Calculated properties

| compound | space group | theory | remark | result |
|---|---|---|---|---|
| Zr2NiRuBi2 | I-42d | DFT-r2SCAN | - | atomic volume 21.1 Å3/atom |
| La2Rh4Ga3 | Cmce | DFT-r2SCAN | - | bulk resistivity times mean free path along the axis where the product is largest 32.4 ×10⁻¹⁶ Ω m² |
| Y2ScAgN | P4/mmm | DFT-r2SCAN | - | absorption cross section per particle volume (C_abs/V) for a small sphere immersed in water, 400 to 700 nm 18 μm²/μm³; absorption cross section per particle volume (C_abs/V) for a small sphere immersed in water, 700 to 1350 nm 8.9 μm²/μm³ |
| HfRu4Ga3 | Pmmm | DFT-r2SCAN | - | bulk resistivity times mean free path along the axis where the product is largest 16.6 ×10⁻¹⁶ Ω m² |
| CrP2O7 | P2_1/c | r²SCAN+U | - | formation energy per atom -2.29 eV/atom |
| Cs5Nb2S4Cl9 | Immm | r²SCAN+rVV10 | - | cesium 5p occupation number per atom 6.0; centre of gravity of the occupied Cs 5p states with respect to the top of the valence band -7.78 eV; niobium 4d occupation number per atom 3.8; sulfur 3p occupation number per atom 4.2; chlorine 3p occupation number per atom 5.6; centre of gravity of the occupied Cl 3p states with respect to the top of the valence band -2.80 eV |
| Ba2Fe2P2N | C2/m | DFT-r2SCAN | - | hole eff. mass (11° from bc-plane normal) 1.5 m₀; hole eff. mass (b direction) 2.2 m₀; effective mass of holes at 11° to the c-axis 3.5 m₀ |
| barium nitride | P-3m1 | r²SCAN+rVV10 | - | atomic volume 28.9 Å3/atom |
| C18H14N2O3S | P-1 | r²SCAN+rVV10 | - | hole mass m_h at 2 degrees from [1−10] 5.4 m₀; hole mass m_h at 3 degrees from [110] 36 m₀ |
| MnAu6Sn | C2/m | DFT-r2SCAN | - | density of states at the Fermi energy 0.30 per eV per atom |
| CsAl3(Se2O5)3(SeO3)2 | P-62c | DFT-r2SCAN | - | Pugh's ratio B/G 1.52; speed of sound (longitudinal) 4.32 km s⁻¹; transverse wave speed c_T 2.56 km s⁻¹; mean sound velocity v_m 2.83 km s⁻¹; Debye temperature 342 K; minimum lattice thermal conductivity 0.86 W/(m·K) |
| PbHg2S2I2 | P4/mbm | r²SCAN+rVV10 | - | lead 6s occupation number per atom 2.0; centre of gravity of the occupied Pb 6s states with respect to the top of the valence band -7.00 eV; lead 6p occupation number per atom 1.5; mercury 5d occupation number per atom 9.9; centre of gravity of the occupied Hg 5d states with respect to the top of the valence band -6.33 eV; sulfur 3p occupation number per atom 4.8 |
| RbOsH2Cl8 | P-1 | r²SCAN+rVV10 | - | energy above hull (E_hull) 10 meV/atom; cohesive energy E_c 3.03 eV/atom; crystallographic density D_x 3.34 g/cm^3; ΔE_f with SOC -0.983 eV/atom |
| Ag2Au2Zn | Cmc2_1 | DFT-r2SCAN | - | formation energy per atom -0.09 eV/atom |
| Y9In3O2 | P-3m1 | DFT-r2SCAN | - | shortest Y–O bond length 2.37 Å; shortest Y–In bond length 3.41 Å |
| HfPd2Bi | P4/mmm | DFT-r2SCAN | - | wavelength of the reflectance dip 470 nm; R_min at the reflectivity dip 47 % |
| Sc2Zn7 | Cmcm | DFT-r2SCAN | - | density of states at the Fermi energy 0.32 per eV per atom |
| ordered Ca2In0.5Al0.5 | C2/c | DFT-r2SCAN | - | absorption cross section per particle volume (C_abs/V) for a small sphere immersed in water, 400 to 700 nm 36 μm²/μm³; absorption cross section per particle volume (C_abs/V) for a small sphere immersed in water, 700 to 1350 nm 4.8 μm²/μm³ |
| ScIr2Si2 | P4/nmm | DFT-r2SCAN | - | G-modulus 57.0 GPa; Young's modulus E 156 GPa; Poisson's ratio (μ) 0.37; crystallographic density D_x 10.2 g/cm^3; incompressibility K 202 GPa; universal anisotropy index A^U 0.15 |
| YbBiGeO5 | Pbca | DFT-r2SCAN | - | net magnetization 0.00 μB per atom |
| Mg6RhIr2 | P-3m1 | DFT-r2SCAN | - | bulk resistivity times mean free path along the axis where the product is largest 19.1 ×10⁻¹⁶ Ω m² |
| PtCu2Au2 | Cmmm | DFT-r2SCAN | - | main component V_zz of the EFG tensor at Cu -0.47 ×10²¹ V/m²; asymmetry parameter η of the Cu EFG tensor 0.28; magnitude of the Cu quadrupole coupling constant 2.48 MHz; highest Cu NQR frequency 1.26 MHz |
| TlGaOS | Pca2_1 | r²SCAN+rVV10 | - | gallium 4p occupation number per atom 0.9; centre of gravity of the occupied Ga 4p states with respect to the top of the valence band -4.78 eV; oxygen 2p occupation number per atom 4.9; centre of gravity of the occupied O 2p states with respect to the top of the valence band -4.81 eV; sulfur 3p occupation number per atom 4.6; centre of gravity of the occupied S 3p states with respect to the top of the valence band -2.17 eV |
| In8GaSn5 | I-4 | DFT-r2SCAN | - | gallium 4p occupation number per atom 1.9; occupied Ga 4p band centre relative to E_F -3.61 eV; tin 5s occupation number per atom 1.5; occupied Sn 5s band centre relative to E_F -6.73 eV; tin 5p occupation number per atom 2.4; occupied Sn 5p band centre relative to E_F -2.83 eV |
| LaCuSnS3 | P21/m | DFT-r2SCAN | - | G-modulus 23.9 GPa; Young's modulus E 61.5 GPa; Poisson's ratio (μ) 0.29; crystallographic density D_x 4.82 g/cm^3; incompressibility K 47.6 GPa; universal anisotropy index A^U 1.7 |
| CsZnPdF5 | Imma | DFT-r2SCAN | - | shortest Pd–F bond length 1.97 Å; shortest Zn–F bond length 2.03 Å; shortest Cs–F bond length 2.96 Å |
| CaPtGeSi2 | I4mm | DFT-r2SCAN | metallic, and in good metals electrons carry most of the heat | electronic thermal conductivity from the Wiedemann–Franz law at 300 K 25 W/(m·K); Pugh's ratio B/G 2.44; speed of sound (longitudinal) 4.93 km s⁻¹; transverse wave speed c_T 2.54 km s⁻¹; mean sound velocity v_m 2.84 km s⁻¹; Debye temperature 321 K; minimum lattice thermal conductivity 0.80 W/(m·K) |
| BaAuGe2 | Cmcm | DFT-r2SCAN | - | mean Bader charge on barium atoms 1.29 e; mean Bader charge on gold atoms -0.88 e; mean Bader charge on germanium atoms -0.20 e |
| Ru2AlSi | Fm-3m | DFT-r2SCAN | - | Ru 4d contribution to N(E_F) in states per eV per Ru atom 0.66; Al 3p contribution to N(E_F) in states per eV per Al atom 0.11; Si 3p contribution to N(E_F) in states per eV per Si atom 0.094 |
| Li4MnGeO6 | C2 | r²SCAN+U | - | formation energy per atom -2.20 eV/atom |
| Tl4La3PuS8 | R-3m | r²SCAN+rVV10 | - | formation energy per atom -1.68 eV/atom |
| SrAgNiF6 | P2_1/c | r²SCAN+U | - | N_v at 300 K 8.8e+19 cm^-3; separation of the two highest valence bands in the VBM spin channel 0.16 eV; energy offset to the valence-band maximum of the other spin channel 0.48 eV |